First-principles data

scalar-relativistic MP2 run on single gas-phase pair of neutral F and Nb atoms, lowest-energy state found, with respect to the isolated atoms (remark: not checked against measurements) finished: interatomic potential energy U(r) at r = 0.3 Å = 2895.6 eV, interatomic potential energy U(r) at r = 0.35 Å = 1966.7 eV, interatomic potential energy U(r) at r = 0.4 Å = 1387.6 eV, interatomic potential energy U(r) at r = 0.45 Å = 1011.5 eV, interatomic potential energy U(r) at r = 0.5 Å = 753.9 eV, interatomic potential energy U(r) at r = 0.6 Å = 423.7 eV
scalar-relativistic r²SCAN run on single gas-phase pair of neutral In and Sn atoms, lowest-energy state found, with respect to the isolated atoms (remark: not checked against measurements) finished: interatomic potential energy U(r) at r = 0.35 Å = 9171.1 eV, interatomic potential energy U(r) at r = 0.4 Å = 6367.1 eV, interatomic potential energy U(r) at r = 0.45 Å = 4626.1 eV, interatomic potential energy U(r) at r = 0.5 Å = 3447.1 eV, interatomic potential energy U(r) at r = 0.6 Å = 1961.4 eV, interatomic potential energy U(r) at r = 0.7 Å = 1133.8 eV
scalar-relativistic r²SCAN run on an isolated pair of neutral Na and Ga atoms, lowest electronic state found, relative to the separate atoms (remark: not checked against measurements) finished: interatomic potential energy U(r) at r = 0.15 Å = 11353.6 eV, interatomic potential energy U(r) at r = 0.2 Å = 6527.8 eV, interatomic potential energy U(r) at r = 0.25 Å = 4170.1 eV, interatomic potential energy U(r) at r = 0.3 Å = 2732.9 eV, interatomic potential energy U(r) at r = 0.35 Å = 1847.4 eV, interatomic potential energy U(r) at r = 0.4 Å = 1290.0 eV
scalar-relativistic Hartree-Fock run on single gas-phase pair of neutral S and W atoms, lowest-energy state found, with respect to the isolated atoms (remark: not checked against measurements) finished: interatomic potential energy U(r) at r = 0.25 Å = 10919.4 eV, interatomic potential energy U(r) at r = 0.3 Å = 6957.4 eV, interatomic potential energy U(r) at r = 0.35 Å = 4653.9 eV, interatomic potential energy U(r) at r = 0.4 Å = 3228.9 eV, interatomic potential energy U(r) at r = 0.45 Å = 2280.8 eV, interatomic potential energy U(r) at r = 0.5 Å = 1636.3 eV
scalar-relativistic MP2 run on single gas-phase pair of neutral Ar and Lu atoms, lowest-energy state found, with respect to the isolated atoms (remark: not checked against measurements) finished: interatomic potential energy U(r) at r = 1 Å = 136.0 eV, interatomic potential energy U(r) at r = 1.1 Å = 90.66 eV, interatomic potential energy U(r) at r = 1.2 Å = 61.02 eV, interatomic potential energy U(r) at r = 1.3 Å = 41.88 eV, interatomic potential energy U(r) at r = 1.4 Å = 29.18 eV, interatomic potential energy U(r) at r = 1.5 Å = 20.44 eV
scalar-relativistic MP2 run on single gas-phase pair of neutral Be and Sr atoms, lowest-energy state found, with respect to the isolated atoms (remark: not checked against measurements) finished: interatomic potential energy U(r) at r = 0.8 Å = 95.83 eV, interatomic potential energy U(r) at r = 0.9 Å = 64.46 eV, interatomic potential energy U(r) at r = 1 Å = 43.58 eV, interatomic potential energy U(r) at r = 1.1 Å = 29.82 eV, interatomic potential energy U(r) at r = 2.2 Å = 2.124 eV, interatomic potential energy U(r) at r = 2.4 Å = 1.394 eV
scalar-relativistic r²SCAN run on single gas-phase pair of neutral Cs and Ir atoms, lowest-energy state found, with respect to the isolated atoms (remark: not checked against measurements; lacks spin-orbit coupling, which matters here) finished: interatomic potential energy U(r) at r = 2 Å = 0.644 eV, interatomic potential energy U(r) at r = 2.2 Å = -1.145 eV, interatomic potential energy U(r) at r = 2.4 Å = -1.912 eV
scalar-relativistic CCSD(T) run on single gas-phase pair of neutral Mn and Rb atoms, lowest-energy state found, with respect to the isolated atoms (remark: not checked against measurements) finished: interatomic potential energy U(r) at r = 0.35 Å = 4272.7 eV, interatomic potential energy U(r) at r = 0.4 Å = 2924.3 eV, interatomic potential energy U(r) at r = 0.45 Å = 2080.7 eV, interatomic potential energy U(r) at r = 0.5 Å = 1530.6 eV, interatomic potential energy U(r) at r = 0.6 Å = 869.5 eV, interatomic potential energy U(r) at r = 0.7 Å = 515.9 eV
scalar-relativistic PBE0 run on single gas-phase pair of neutral Cs and Os atoms, lowest-energy state found, with respect to the isolated atoms (remark: not checked against measurements) finished: interatomic potential energy U(r) at r = 0.4 Å = 8788.8 eV, interatomic potential energy U(r) at r = 0.45 Å = 6105.6 eV, interatomic potential energy U(r) at r = 0.5 Å = 4395.8 eV, interatomic potential energy U(r) at r = 0.6 Å = 2440.8 eV, interatomic potential energy U(r) at r = 0.7 Å = 1408.7 eV, interatomic potential energy U(r) at r = 0.8 Å = 839.4 eV
scalar-relativistic ωB97M-V run on single gas-phase pair of neutral Xe and Au atoms, lowest-energy state found, with respect to the isolated atoms (remark: not checked against measurements) finished: interatomic potential energy U(r) at r = 0.4 Å = 9012.8 eV, interatomic potential energy U(r) at r = 0.45 Å = 6307.7 eV, interatomic potential energy U(r) at r = 0.5 Å = 4573.0 eV, interatomic potential energy U(r) at r = 0.6 Å = 2565.2 eV, interatomic potential energy U(r) at r = 0.7 Å = 1488.8 eV, interatomic potential energy U(r) at r = 0.8 Å = 900.6 eV
scalar-relativistic PBE0 run on an isolated pair of neutral K and Br atoms, lowest electronic state found, relative to the separate atoms (remark: not checked against measurements) finished: interatomic potential energy U(r) at r = 0.2 Å = 12074.6 eV, interatomic potential energy U(r) at r = 0.25 Å = 7371.4 eV, interatomic potential energy U(r) at r = 0.3 Å = 4798.8 eV, interatomic potential energy U(r) at r = 0.35 Å = 3309.7 eV, interatomic potential energy U(r) at r = 0.4 Å = 2386.4 eV, interatomic potential energy U(r) at r = 0.45 Å = 1725.6 eV
scalar-relativistic LDA run on single gas-phase pair of neutral V and Pd atoms, lowest-energy state found, with respect to the isolated atoms (remark: not checked against measurements) finished: interatomic potential energy U(r) at r = 0.6 Å = 979.9 eV, interatomic potential energy U(r) at r = 0.7 Å = 540.2 eV, interatomic potential energy U(r) at r = 0.8 Å = 307.6 eV, interatomic potential energy U(r) at r = 0.9 Å = 181.9 eV, interatomic potential energy U(r) at r = 1 Å = 109.8 eV, interatomic potential energy U(r) at r = 1.1 Å = 65.99 eV
scalar-relativistic PBE0 run on single gas-phase pair of neutral In and La atoms, lowest-energy state found, with respect to the isolated atoms (remark: not checked against measurements) finished: interatomic potential energy U(r) at r = 2.4 Å = 0.232 eV, interatomic potential energy U(r) at r = 2.6 Å = -0.941 eV, interatomic potential energy U(r) at r = 2.8 Å = -1.469 eV
scalar-relativistic MP2 run on an isolated pair of neutral Br and Tc atoms, lowest electronic state found, relative to the separate atoms (remark: not checked against measurements) finished: interatomic potential energy U(r) at r = 0.45 Å = 3180.6 eV, interatomic potential energy U(r) at r = 0.5 Å = 2269.8 eV, interatomic potential energy U(r) at r = 0.6 Å = 1218.1 eV, interatomic potential energy U(r) at r = 0.7 Å = 715.0 eV, interatomic potential energy U(r) at r = 0.8 Å = 444.7 eV, interatomic potential energy U(r) at r = 0.9 Å = 282.8 eV
scalar-relativistic PBE0 run on single gas-phase pair of neutral Se and Mo atoms, lowest-energy state found, with respect to the isolated atoms (remark: not checked against measurements) finished: interatomic potential energy U(r) at r = 0.7 Å = 670.5 eV, interatomic potential energy U(r) at r = 0.8 Å = 413.3 eV, interatomic potential energy U(r) at r = 0.9 Å = 264.0 eV, interatomic potential energy U(r) at r = 1 Å = 170.4 eV, interatomic potential energy U(r) at r = 1.1 Å = 110.3 eV, interatomic potential energy U(r) at r = 1.2 Å = 71.51 eV
scalar-relativistic MP2 run on single gas-phase pair of neutral Xe and Cs atoms, lowest-energy state found, with respect to the isolated atoms (remark: not checked against measurements) finished: interatomic potential energy U(r) at r = 4 Å = 0.046 eV